Calculated properties

* HfTiN2 (P4/mmm), -1.6% uniaxial strain along [110]: r2SCAN (remark: without LO-TO splitting) highest zone-center phonon 613 cm⁻¹
* LaYAl2O6 (No. 121), under biaxial strain of -0.8% in the (001) plane: PBEsol (remark: doubtful) hole mass (harmonic mean over directions) 1.001 m_e
* Ac2ZnHg (No. 225): PBEsol lowest optical phonon at the zone centre (negative if imaginary) 64.91 cm⁻¹
* wurtzite ZnS (P63mc): PBEsol lattice constant a 3.783 Å, lattice constant c 6.211 Å, density 4.203 g/cm³, mean distance to the nearest neighbour 2.320 Å, shortest distance from Zn to its first shell of neighbours 2.320 Å, longest distance from Zn to its first shell of neighbours 2.324 Å; vs measured: a = 3.823, c = 6.256 Å (2H wurtzite, pure end member of linear composition fit), density = 4.09 g/cm³ (wurtzite 2H, X-ray density)
* Ti3VSi4 (No. 6): PBEsol volume 14.1 Å³ per atom
* ScInN2 (No. 123): WC (remark: without LO-TO splitting) highest zone-center phonon 508 cm⁻¹
* MnIn2TiO6 (No. 187), ε_[11-20] = -1%, uniaxial: LDA lattice constant c 11.95 Å, density 6.283 g/cm³, mean distance to the nearest neighbour 1.968 Å, shortest distance from O to its first shell of neighbours 1.901 Å, longest distance from O to its first shell of neighbours 2.216 Å, mean transverse strain 0.353 %
* SiSe2 (No. 164): PET-OMat-S (machine-learned potential) (remark: doubtful: it includes the strain energy of another functional's geometry) energy relative to the Ibam structure 118.0 meV/atom
* CdZn3Te4 (No. 156): PET-MAD-S 1.6 (machine-learned potential) elastic constant C44 16.90 GPa
* NbS2, sheet: PBE work function 5.29 eV
* Fe6Co6PtNi (No. 99), under 8 GPa: r2SCAN density of states within about 0.4 eV of the Fermi level 0.549 states/eV per atom, spin polarisation near the Fermi level -52.73 %, largest spin moment on one atom 3.063 μB
* Li2SnN2 (No. 164), ε_[0001] = +0.5%, uniaxial: PET-OMat-S (machine-learned potential) volume 10.4 Å³ per atom